{"compound": "zinc blende ZnS", "space_group": "F-43m", "system": "vacancy-mediated selenium diffusion on the sulfur sublattice, neutral", "method": "DFT-r2SCAN", "remark": "The r2SCAN search in 64 sites also met a path whose top is at only about 2.9 eV; The lowest form's or the saddle's largest moves, in the smaller cell and then in HSE06, add up to over 0.8 Å, so HSE06's value is less sure", "migration barrier (in all three dimensions) [eV]": 3.19, "top of the highest hop in which the guest moves [eV]": 2.72}
{"compound": "tetragonal scandium tellurate (Sc2TeO6)", "space_group": "P42/mnm", "system": "zirconium-on-scandium substitution, growth conditions giving the lowest defect formation energy", "method": "r2SCAN with HSE06 band edges", "remark": "further charges may be stable", "formation energy with Fermi level at valence band top (charge +1) [eV]": -1.88}
{"compound": "BaTe2F10", "space_group": "C2/c", "system": "(100) surface, ending in F over F and Te, from the bulk band edges", "method": "DFT-HSE06", "electron affinity [eV]": 1.75}
{"compound": "V0.5Ti0.5O2", "space_group": "C2/m", "system": "random substitutional alloy", "method": "r2SCAN+U", "formation energy [eV per atom]": -2.87}
{"compound": "Fe2Al3Si3", "space_group": "P21/c", "system": "dilute Bi solute", "method": "DFT-r2SCAN", "remark": "it replaces Si; with a chemical potential of 0.0 eV for the replaced atom", "heat of solution from its element [eV]": 2.08}
{"compound": "orthorhombic BaCaZnP2", "space_group": "Cmc21", "system": "lanthanum-on-barium substitution", "method": "r2SCAN+rVV10 with HSE06 band edges", "transition level above valence band (+1/0) [eV]": 1.18, "transition level below conduction band (+1/0) [eV]": 0.02}
{"compound": "CuCrO4", "space_group": "Imma", "method": "r2SCAN+rVV10", "formation energy [eV per atom]": -1.43}
{"compound": "trigonal PdAuIn2(10-10) slab", "space_group": "P-3m1", "system": "top layer In, then PdAu", "method": "DFT-r2SCAN", "tensile surface stress averaged over directions [N/m]": -0.5}
{"compound": "Gd0.25Sc0.75AlO3", "space_group": "Pnma", "system": "random substitutional alloy", "method": "DFT-r2SCAN", "mean sizes of spin moments in atomic spheres (Gd) [μB]": 6.82}
{"compound": "monoclinic ZnB3O4(OH)3(011) slab", "space_group": "P21/c", "system": "top layer H (out of ZnH), then half a plane of H, O, Zn (out of ZnH) and BO2H, from the bulk band edges", "method": "DFT-HSE06", "electron affinity [eV]": 1.00}
{"compound": "CdI2-type nickel dioxide", "system": "vacant nickel site", "method": "r2SCAN+rVV10 with HSE06 band edges", "remark": "further charges may be stable", "transition level above valence band (+1/0) [eV]": 1.10, "transition level below conduction band (+1/0) [eV]": 1.38, "transition level above valence band (0/-1) [eV]": 1.75, "transition level below conduction band (0/-1) [eV]": 0.73, "transition level above valence band (-1/-2) [eV]": 2.14, "transition level below conduction band (-1/-2) [eV]": 0.34}
{"compound": "tetragonal BaAu2O4", "space_group": "I41/a", "system": "vacant oxygen site", "method": "r2SCAN with HSE06 band edges", "emission width at 300 K (hole capture at charge -1) [eV]": 0.36}
{"compound": "orthorhombic Fe2B7", "space_group": "Pbam", "system": "neutral vacant boron site, 4h site at (0.05, 0.87, 0.5), B-rich conditions", "method": "DFT-r2SCAN", "formation energy [eV]": 1.26}
{"compound": "hexagonal MnPtGa", "system": "dilute V dopant", "method": "DFT-r2SCAN", "remark": "it replaces Mn; with a chemical potential of -0.53 eV for the replaced atom", "heat of solution from its element [eV]": -0.45}
{"compound": "orthorhombic Ag2GeTe2S", "space_group": "Cmc21", "system": "nickel-on-germanium substitution, growth conditions giving the lowest defect formation energy", "method": "r2SCAN+rVV10 with HSE06 band edges", "remark": "further charges may be stable", "formation energy with Fermi level in mid gap [eV]": 1.07}
{"compound": "triclinic arsenic(III) selenide (As2Se3)", "space_group": "P-1", "system": "arsenic on the selenium site, Wyckoff 2i, x = 0.23, y = 0.38, z = 0.24, growth conditions giving the defect its lowest formation energy", "method": "r2SCAN+rVV10 with HSE06 band edges", "formation energy with Fermi level at valence band top (charge +1) [eV]": 0.56, "formation energy with Fermi level at valence band top (charge 0) [eV]": 1.04, "formation energy with Fermi level at valence band top (charge -1) [eV]": 1.94}